* luzonite (Cu3AsS4), Rh_As, 1 out of 4: SCAN+rVV10 (remark: doubtful: it includes the strain energy of another functional's geometry) ΔE_sub -0.30 eV
* cubic potassium metatantalate, Ge_Ta, 1 out of 7: HSE06 (remark: doubtful: it includes the strain energy of another functional's geometry) ΔE_sub 8.09 eV
* Mg5ZnGa6 (Immm), Al substituting for Mg (site 1 of 3), 1 in 15: SevenNet-l3i5 (machine-learned potential) ΔE_sub 0.26 eV
* Cs2MoOBr5 (I4mm), F substituting for O, 1 in 4: PBEsol ΔE_sub -0.30 eV
* Pd3In7 (Im-3m), As substituting for Pd, 1 in 12: r²SCAN+D3(BJ) (remark: doubtful: it includes the strain energy of another functional's geometry) ΔE_sub 2.10 eV
* Sc4Ru2GaSn (R-3m), Cd_Ga, 1 out of 4: r²SCAN+SOC ΔE_sub 0.87 eV
* CdSe (Fm-3m), Co substituting for Cd, 1 in 16: SevenNet-0 (machine-learned potential) ΔE_sub 1.38 eV
* Rh3Al (I4/mmm), Hg_Al, 1 out of 8: PBEsol ΔE_sub 2.49 eV
* WMoS2Te2 (Pm), Sb substituting for Te (site 2 of 4), 1 in 8: PET-OMat-S (machine-learned potential) (remark: doubtful: it includes the strain energy of another functional's geometry) ΔE_sub 0.90 eV
* Nb4O5 (P4_2/nmc), Cu_Nb, 1 out of 16: r2SCAN ΔE_sub 3.51 eV
* LiBa2CuP2 (P-6m2), Cd_Li, 1 out of 4: SevenNet-l3i5+D3(BJ) (machine-learned potential) ΔE_sub 0.56 eV
* LaYAuZn (F-43m), Cu_Au, 1 out of 8: r²SCAN+SOC (remark: doubtful: it includes the strain energy of another functional's geometry) ΔE_sub 1.43 eV